First-principles data

Calculations on a substitutional Pt impurity in cubic diamond (C) (μ_tot(q = 0) = 0 μB, μ_tot(q = -1) = 1 μB, q = -1 in a metastable atomic configuration) with hybrid DFT (HSE06) (remark: the spin is unsure; such barriers missed their lab check, and real ones can be far lower) yield an activation barrier for capture of an electron at charge 0, Marcus model of 2.36 eV.
With r²SCAN+rVV10, we obtain for HfCp(NMe2)3 adsorbed on hydroxylated monoclinic ZrO2(-111), with 4.5 bridging OH per nm² (coverage 0.75 per nm², intact) (remark: partly dissociated, with a bond stretched by over 18%; at best metastable, as a reacted form is lower in r2SCAN+rVV10; a bond of the surface opens) a surface preparation energy (distortion to the adsorption geometry) of 1.22 eV, an adsorbate preparation energy of 3.79 eV, an interaction energy of the deformed adsorbate and surface of -6.79 eV and a nonlocal dispersion component of E_ads of -1.06 eV.
Calculations on O adatom on the Ni-terminated (100) facet of δ-Ni₂Si, with lattice parameters b < a < c and 15.3 Si atoms per nm² preadsorbed (simulation cell of 1.05 nm² in the surface plane) with optB88-vdW//rev-vdW-DF2 (remark: the same calculation in rev-vdW-DF2 missed its lab check on clean surfaces) yield a formation energy with H₂O(g) and H₂(g) as reference states of -1.55 eV and a change in adsorbate binding energy from the clean surface (positive = weakened, negative = strengthened) of -1.20 eV.
With r²SCAN+rVV10, we obtain for a substrate-free Hf₀.₅Zr₀.₅O₂ film with a thickness of 8 cation layers, cut parallel to the (011) plane of the polar Pca21 crystal (polar c axis, layer-by-layer Hf/Zr ordering, 3 adsorbed HCl per face per 37 Å² surface unit cell) (remark: not checked against measurements; it may have no barrier to the lower form; only metastable) a cation layer 3–4 spacing change vs. bulk (layer 1 at the positive polar face) of -0.2 %, a cation layer 4–5 spacing change vs. bulk (layer 1 at the positive polar face) of 0.4 %, a cation layer 5–6 spacing change vs. bulk (layer 1 at the positive polar face) of 2.1 % and a cation layer 6–7 spacing change vs. bulk (layer 1 at the positive polar face) of 3.0 %.
Calculations on Ru [Fm3̄m] (sheared along [112̄] on the (111) plane with hydrostatic pressure held at 4 GPa, remaining stresses relaxed, stress and strain referenced to the hydrostatically compressed crystal) with DFT (r2SCAN) (remark: past the first instability in r2SCAN) yield a shear-induced dilatation at 10.5% shear strain of 0.4 %, a shear-induced dilatation at 14% shear strain of 0.7 %, a shear-induced dilatation at 17.5% shear strain of 1.1 %, a shear-induced dilatation at 21% shear strain of 1.5 % and a shear-induced dilatation at 24.5% shear strain of 1.9 %.
With rev-vdW-DF2, we obtain for Al(C2H5)(acac) adsorbed on Al/Cu-terminated η2-CuAl(001) (axes b < c < a) (acac: acetylacetonate) (remark: this method missed its lab check) an energy of formation from Al(s), CH₄(g), H₂O(g) and H₂(g) of 2.73 eV.
With HSE06 at r²SCAN's lattice, we obtain for C on O's site next to F on O's site in HfO2 [Pca21] (charge +1, at a 3-fold site of O, C1 symmetry) (remark: the structure may be metastable in r2SCAN) a d(C–O) at the defect (96-atom host supercell, 1 k-point) of 1.578 angstrom and a mean F–Hf distance over 2 neighbors of the defect F atom in a 96-site cell with one k-point of 2.177 angstrom.
Calculations on cluster of 6 Mn atoms on Al(111) (unreacted with the surface) with r²SCAN+rVV10 (remark: this method missed its lab check; a larger cell may hold a lower, longer shape; rests on an intact structure that is metastable against reacting with the surface) yield an E(heaped or upright) − E(flat-lying) of 0.21 eV.
With RPBE//r²SCAN+rVV10, we obtain for the etch step (*O)Si(OH)3 + H2O(g) + H2O(g) → *OH + H2O(g) + Si(OH)4(g) (H2O breaking the last Si-O back bond, with a second H2O as the proton's relay; once the site has reacted with 2 H2O) on amorphous SiO₂ surface bearing 1.4 free OH groups per square nanometer (initial coordination shell of the reacting Si: 4 O at 1.62, 1.63, 1.63 and 1.64 Å, scissile bond 1.64 Å, supercell area 1.45 nm²) (remark: not checked against measurements; one patch of a glass that a learned potential made; one site of one small amorphous model; the surface is metastable, as it has a lower form) a co-adsorption energy of the two reactant molecules (negative if bound) of -1.21 eV, an energy of the separated products relative to the separated reactants of 0.34 eV, a reaction energy ΔE at the most favourable site found (isolated reactants to isolated products) of 0.17 eV, a reaction energy ΔE_r (free reactants to adsorbed products, desorption excluded) of -0.26 eV and an energy required to desorb both gaseous products of 0.61 eV.
With PBEsol on HSE06 geometries, we obtain for a Rh-on-Si substitution in beta-Si₃N₄ [P6₃/m] (charge 0, spin 1/2, about Cs symmetry, nucleus: Si with 4 N at 1.71 to 1.75 Å, 2.96 Å from the atom with the most spin, mean of 2 alike) a Voronoi atomic spin population ρ of 0.004 electrons.
Calculations on gaseous Fe(C6H6) (name: (benzene)iron) with G0W0@ωB97X-D3(BJ)//ωB97X-D3(BJ) (remark: not checked against measurements; spin-contaminated) yield a binding energy of occupied level 13, counted from the highest, with levels of like energy grouped of 17.3 eV, a binding energy of occupied level 14, counted from the highest, with levels of like energy grouped of 19.4 eV, a binding energy of occupied level 15, counted from the highest, with levels of like energy grouped of 23.4 eV and a binding energy of occupied level 16, counted from the highest, with levels of like energy grouped of 26.3 eV.
Calculations on H interstitial in amorphous In-Sn-O (In:Sn = 5:1) with HISS + transition-state theory with r²SCAN prefactors (remark: a learned potential made the glass; the activation energy is too high, to judge by measurements on In-Ga-Zn oxides) yield a standard deviation among samples of the activation energy of the defect diffusivity D, charge +1, 100 to 400 °C of 0.08 eV.
Calculations on an O atom (bonded to 1 In, 1 Ga and 1 Zn; 3.69 Å from the defect) at an O vacancy holding two H (charge 0; as two H on metals; the missing O was bonded to 1 In, 1 Ga and 1 Zn; nearest metals Ga at 1.8 Å, Zn at 1.9 Å, In at 2.2 Å, Ga at 3.2 Å and Ga at 3.5 Å) in amorphous mixed oxide of indium, gallium and zinc in the atomic proportions 3:2:1 with DFT (r2SCAN) (remark: not checked against measurements; a learned potential made the glass; with the core hole its sign may differ) yield an O 1s binding energy shift without final-state effects, relative to the O average in the defect-free film of 0.23 eV and an O 1s BE shift (initial state only, same atom, defective minus pristine) of -0.16 eV.
With DD-r²SCAN, we obtain for a complex of a Ga vacancy and interstitial H in monoclinic Ga₂O₃ (4-coordinate Ga site, mean Ga–O bond length 1.84 Å, spin-only moments 2 μB (charge +2) and 1 μB (charge +1)) (remark: the same atoms are lower as another defect; such values missed their lab check) a Franck–Condon relaxation energy in charge state +2 after a vertical transition from charge state +1 of 1.61 eV and a Franck–Condon relaxation energy in charge state +1 after a vertical transition from charge state +2 of 2.73 eV.
Calculations on an Os-on-Ga substitution in GaP (charge 0, spin 1/2, about C3v symmetry, nucleus: Os with 4 P at 2.27 to 2.30 Å, part of the defect and with the most spin) with DD-PBE0 on HSE06 geometries (remark: transition-metal guests' couplings missed their lab check; the orbital term is left out, and may be large; the isotropic part lacks core polarization) yield an axial part b of the ¹⁸⁹Os hyperfine interaction (A∥ = a_iso + 2b) of 86.7 MHz.
Calculations on wz-GaN:Ca,Hf with 8.33% Ca and 8.33% Hf as percentages of all cation sites ((0001) film, -2% biaxial strain, one Ga₄₀Ca₄Hf₄N₄₈ SQS, lowest-barrier unconstrained switching path found, 48 f.u.) with HSE06 on r²SCAN+rVV10 geometries yield a calculated electronic band gap (at the transition state) of 2.65 eV.
Calculations on 2H-WS2 (P63/mmc) with Zr on 4.17% of the W sites (7.7×10²⁰ cm⁻³) (bulk layered crystal, periodic array of neutral dopants, at the undoped r2SCAN+rVV10 lattice, no spin-orbit coupling) with TASK on r²SCAN+rVV10 geometries (remark: not checked against measurements; its carriers just fill a band of the ordered array, and might be free in a random alloy) yield a calculated change in the gap between the host-like VBM and CBM on doping of -0.117 eV.
With r²SCAN ΔSCF on r²SCAN+rVV10 geometries, we obtain for a C atom (in C2H5Al; bonded to 2 H, C and Al) of reacted AlEt3 (split into C2H5Al (on Ga and N) and 2 × C2H5 (on Ga)) on pristine GaN (101̄0) facet (coverage = 1.01/nm2) (remark: not checked against measurements; other products may be lower) a C 1s BE shift from C bound to 2 H, C and Al in gas-phase TEAl of -0.09 eV, a ΔBE_initial(C 1s) vs. C bonded to 2 H, C and Al in gaseous triethylaluminum of 1.19 eV and a ΔE_FS, final-state C 1s shift relative to C with 2 H, C and Al neighbours in free triethylaluminium of -1.28 eV.
Calculations on the gas-phase oxidative addition WCp2 + H2S → WHCp2(SH) with PW6B95-D3(BJ)//ωB97X-D3(BJ) (remark: the same calculation in ωB97M-V missed its lab check on transition metals' reaction enthalpies; strong spin-orbit coupling is left out) yield an enthalpy of reaction at 298 K of -201.3 kJ mol⁻¹.
With r²SCAN molecular dynamics, we obtain for one impact of a neutral 15 eV Ar atom on adsorbate-free MgO(100) (perpendicular impact 0.1 Å from the topmost atom (O), trajectory 0.09 Å from O at the top and 0.10 Å from Mg at −2.1 Å relative to the top, substrate T = 0 K, depth referenced to the highest host atom, negative values above it) (remark: one trajectory, not a mean) a depth of the incident particle at 1.3 fs of -3.54 angstrom, a depth of the incident particle at 8.9 fs of -2.89 angstrom, a depth of the incident particle at 16.7 fs of -2.24 angstrom, a depth of the incident particle at 25.2 fs of -1.61 angstrom, a depth of the incident particle at 27.3 fs of -1.48 angstrom and a depth of the incident particle at 52.2 fs of -1.05 angstrom.
With PBEsol ΔSCF on r²SCAN+rVV10 geometries, we obtain for an O atom (in C2CoO2; bonded to C; one of 2 alike) of the adsorbed product of the step O-H* + CoCp(CO)2 → O-Co(CO)2* + CpH on hydroxylated alpha-phase Al₂O₃ (0001) with 15.3 × 10¹⁴ bridging OH groups per cm² (coverage = 0.73/nm2) (remark: not checked against measurements; the product may have lower forms; less sure, as electrons probably drifted into a level that the hole pulls down) a core-level O 1s binding-energy shift (relative to O bonded to C in gaseous CoCp(CO)2) of -1.39 eV.
With harmonic transition-state theory on optB88-vdW//rev-vdW-DF2, we obtain for the reaction HfCp2(NH)* → HfCp(NH)* + (Cp)* on Hf/N-terminated HfN(100) (remark: the same calculation in rev-vdW-DF2 missed its lab check on barriers) a log₁₀(k_−1/s⁻¹), reverse step, per site with θ = 1 for each reacting adsorbate, T = 300 °C of 8.2.
With DD-r²SCAN, we obtain for a B-on-N antisite in c-BN (total spin moment of 2 μB in the 0 charge state and 1 μB in the -1 charge state) (remark: the spin is unsure) an E(0/−1) - E_VBM of 2.94 eV and an E_CBM - E(0/−1) of 3.74 eV.
Calculations on CH₃CH(CH₃)OH* dissociating into CH₃CH(CH₂)OH* and H* on Mo (110) precovered with 1.1 methylbenzene per square nanometre (simulation cell of 1.75 nm² in the surface plane) with RPBE//rev-vdW-DF2 (remark: any barrier to entering the layer is left out) yield a transition-state energy referenced to the vapour-phase reactant of 0.96 eV.
With DFT (r2SCAN), we obtain for an O atom (of a hydroxyl; neighbours Zn at 1.97 Å (which has 3 O), In at 2.13 Å (6 O), In at 2.36 Å (6 O); H at 1.048 Å; 1.05 Å from the defect) at interstitial H (charge -1; as a hydroxyl; nearest metals Zn at 2.4 Å, In at 2.6 Å, In at 2.6 Å, In at 2.7 Å and In at 2.9 Å) in amorphous ternary oxide containing indium and zinc in a mole ratio of 5 to 1 (remark: not checked against measurements; a learned potential made the glass; metals trap two of the electrons, and in HSE06 such forms are almost never as stable as charge +1; includes a lasting rearrangement of the glass; without the cell's charged background, about 0.2 eV higher per unit of positive charge; with the core hole its sign may differ) an O 1s binding energy shift without final-state effects, relative to the O average in the defect-free film of -0.11 eV and an O 1s BE shift (initial state only, same atom, defective minus pristine) of 0.19 eV.
With rev-vdW-DF2, we obtain for the band of the bend of OH bonded to three La (the highest in wavenumber of 4 such; one mode per cell) at the reacting site after the step O-H* + O-HfCl3* → (O)2HfCl2* + HCl (earlier: HfCl4 binds at O-H and loses Cl as HCl) on hydroxylated h-La₂O₃(0001) (10.0 OH nm⁻²) (lateral cell size 1.2 nm²) (remark: not checked against measurements; one of several forms of this termination; the product may have lower forms) an IR intensity per cell from the dynamic dipole normal to the surface of 0.8 km/mol.
With DD-PBE0 on HSE06 geometries, we obtain for a complex of a N-on-O substitution and a Zn-on-In substitution in bixbyite In₂O₃ (charge +2, spin 1, on the In site with 6 O at a mean 2.19 Å, about C1 symmetry, nucleus: In with 5 O at 2.10 to 2.17 Å, 2.64 Å from the atom with the most spin) (remark: the isotropic part lacks core polarization) a ¹¹⁵In isotropic hyperfine constant of -7.94 MHz and a ¹¹⁵In anisotropic HF coupling A_aniso (A∥ = A_iso + 2A_aniso) of 5.13 MHz.
Calculations on a Ge-on-P substitution in InAlP₂ [P4̄m2] (each chemical potential set to the energy per atom of the pure element) with rev-vdW-DF2 with HSE06 band edges (remark: not checked against measurements) yield a defect formation energy with E_F halfway between the VBM and CBM of 1.50 eV and a most stable charge state with the Fermi level at midgap of -1 e.
Calculations on a complex of a Mg-on-Si substitution and a Ti-on-Si substitution in 4H-SiC [P6₃mc] (Si_k–Si_k site pair, M(q = -1) = 1 μ_B, M(q = -2) = 0 μ_B) with DFT (r2SCAN) (remark: this method missed its lab check) yield an E(−1/−2) - E_VBM of 0.83 eV and an E_CBM - E(−1/−2) of 1.78 eV.
With r²SCAN+rVV10//rev-vdW-DF2, we obtain for the reaction EtCpH* → (EtCp)* + H* on Si-terminated NiSi2(111) precovered with 13.0 Si per nm² (1.15 nm² cell, EtCpH: 1-ethylcyclopentadiene) (remark: the same calculation in rev-vdW-DF2 missed its lab check on clean surfaces' barriers; the surface itself rearranges; the barrier may be too high, as the path starts above the reactants' lowest state) a forward barrier E_a,fwd, referenced to the adsorbed reactant of 1.53 eV.
Calculations on cleavage by F⁻ in water of the Si–N bond of a corner Si(OH)-NH unit in the silicon nitride cage cluster Si₄(NH)₆ with its remaining corners capped by H (plus 3 explicit H2O, etchant conc. 1 M, proceeding associatively) with ωB97M-V/SMD//B3LYP-D4 (remark: this method missed its lab check; ωB97M-V's Si-N barriers are far below those from measured etch rates) yield a gas-phase electronic energy component of the Gibbs free energy of activation at 25 °C of -88.3 kJ mol⁻¹, an implicit solvation contribution to the free energy barrier at 25 °C of 66.7 kJ mol⁻¹ and a ZPE correction to the activation free energy at 25 °C of 10.3 kJ mol⁻¹.
With r²SCAN ΔSCF on HSE06 geometries, we obtain for an added N atom (bonded to 1 Ga at 1.94 Å, 2 Zn at 2.04 to 2.08 Å and 2 In at 2.13 to 2.42 Å; 6.3 Å into the amorphous InGaZn4O7 from the interface) at N on O's site with added H (charge 0; 6.8 Å into the amorphous InGaZn4O7 from the interface) in a stack of amorphous Al₂O₃ on an amorphous InGaZn₄O₇ substrate (remark: atoms' shifts narrowly missed their lab check; one small model of the interface; includes a wider rearrangement of the stack) a N 1s core-electron binding energy (CEBE) relative to E_v of amorphous InGaZn₄O₇, after one-point calibration to experiment of 395.26 eV.